Computed values

InTa7O19 (P-6c2) by r2SCAN meta-GGA → ab-plane hole mass 1.9 m0, hole effective mass along [001] 11 m0
Cl6 Cs1 P1 (R3̄m) by r2SCAN+rVV10 → ab-plane hole mass 3.1 m0, hole effective mass along [001] 1.6 m0
C8H11NO2S (P-1) by r2SCAN+rVV10 → hole effective mass mh* at 2° from [001] 3.4 m0, effective hole mass 19° away from the [110] direction 6.0 m0, effective hole mass 12° away from the [11̄0] direction 14 m0
Cs1 F8 H2 Pt1 (P1̄) by r2SCAN meta-GGA → effective hole mass along a direction 7° from the a axis 3.6 m0, mh* (11° from b*) 12 m0
Mg₂Be₃(PO₄)₃(OH)·6H₂O (P6₃) by r2SCAN meta-GGA → ab-plane hole mass 25 m0, hole effective mass along [001] 30 m0
As2 Na1 Nb1 O7 (P1) by r2SCAN meta-GGA → effective hole mass 10° away from the [101] direction 2.1 m0, effective hole mass 13° away from the [110] direction 5.9 m0, effective hole mass 14° away from the [11̄1̄] direction 11 m0
KNOF2 (Pnma) by r2SCAN meta-GGA → m*h,b 13 m0, hole effective mass along [001] 18 m0
In1 O7 P2 Rb1 (P2₁/c) by r2SCAN meta-GGA → hole effective mass at 3 degrees from the direction perpendicular to the ab plane 3.3 m0, m*h,b 6.3 m0, effective hole mass along a direction 3° from the a axis 16 m0
C₁₂H₁₃BrO₃ (P2₁) by r2SCAN+rVV10 → m*h,b 6.6 m0, valence-band hole effective mass at an angle of 2° to the reciprocal axis a* 8.7 m0, hole effective mass mh* at 2° from [001] 45 m0
PbHgNpCl6 (P-31c) by r2SCAN+rVV10 → ab-plane hole mass 5.0 m0, hole effective mass along [001] 7.6 m0
sodium silver technetium fluoride Na₂AgTcF₈ (Cmmm) by r2SCAN meta-GGA → m*h,b 24 m0, effective hole mass parallel to a 26 m0
rubidium cadmium nickel chloride RbCdNiCl₆ (C2) by r2SCAN+U+rVV10 → effective hole mass parallel to a 7.6 m0, m*h,b 20 m0